Calculations on ordered In0.6Sc0.4N (space group C2/m, #12) (uniaxially strained by +3% along [001], zero transverse strain) with DFT (r2SCAN) yield an orientationally averaged effective hole mass (harmonic average) of 0.475 m0, a strain energy of 12.37 meV/atom and an axial stress under uniaxial loading (tensile positive) of 11.08 GPa.